compound  symmetry  case  functional  result  measured
CsAlSe3  Cc  +1.6% biaxial strain in the (001) plane  r2SCAN  calculated smallest valence-to-conduction band gap at the same k-point 2.220 eV  -
Ba2MgCdZn2Se6  C2/m  -  r2SCAN  calculated smallest valence-to-conduction band gap at the same k-point 2.408 eV  -
3R-molybdenum(IV) selenide  -  +1.5% uniaxial strain along [11-20]  rev-vdW-DF2  calculated smallest valence-to-conduction band gap at the same k-point 1.429 eV  unstrained MoSe2 (2H, P63/mmc): smallest direct gap = 1.69 eV (single crystal, 77 K, A exciton series limit, E perpendicular to c, exciton absorption series)
ordered Mg0.5Hg0.5Se  P3m1  -  HSE06  calculated smallest valence-to-conduction band gap at the same k-point 0.976 eV  -
wurtzite HgS  P63mc  -  HSE06  calculated smallest valence-to-conduction band gap at the same k-point 0.524 eV  HgS (P3121): band gap = 2.1 eV (red form)
In3AlP2As2  Amm2  +0.5% uniaxial strain along [001]  LDA  calculated smallest valence-to-conduction band gap at the same k-point 0.306 eV  -
GaAl6P7  R3m  on the lattice of GaAl6As7  M06-2X  calculated smallest valence-to-conduction band gap at the same k-point 4.765 eV  -
ScGaN2  Cm  -1% uniaxial strain along [010]  rVV10  calculated smallest valence-to-conduction band gap at the same k-point 1.917 eV  -
InGa3P3As  R3m  -1.5% biaxial strain in the (0001) plane, other dimensions held  HSE06  calculated smallest valence-to-conduction band gap at the same k-point 1.263 eV; E(ε) − E(0) 6.133 meV per atom; ⟨σ_∥⟩ (tension positive) -3.038 GPa  -
AgAl3As2Te2  P-4m2  -  DSH  calculated smallest valence-to-conduction band gap at the same k-point 1.930 eV  -
orthorhombic LaYO3  Pnma  +2.4% biaxial strain in the (001) plane, other dimensions held  mBEEF  calculated smallest valence-to-conduction band gap at the same k-point 4.785 eV  -
CaMg2Se3  Immm  on the lattice of CaMg2S3  GW (G0W0@r2SCAN)  calculated smallest valence-to-conduction band gap at the same k-point 4.408 eV  -
Ga4AlSb5  Imm2  +4.5% shear strain between [001] and [010]  B3PW91  calculated smallest valence-to-conduction band gap at the same k-point 0.918 eV  Al0.2Ga0.8Sb (alloy, F-43m): band gap = 0.94 eV (300 K, cast ingot, p-type 8.6e17 to 2.8e18 cm-3, optical)
ZnGaAlS2O2  C2  -  HSE06  calculated smallest valence-to-conduction band gap at the same k-point 2.801 eV  -
CoAsO4  C2/m  at 2 GPa  B1WC  calculated smallest valence-to-conduction band gap at the same k-point 3.707 eV  -
AgGaTe2  P-4m2  -  B1WC  calculated smallest valence-to-conduction band gap at the same k-point 0.526 eV  AgGaTe2 (chalcopyrite, I-42d): band gap = 1.32 eV (direct)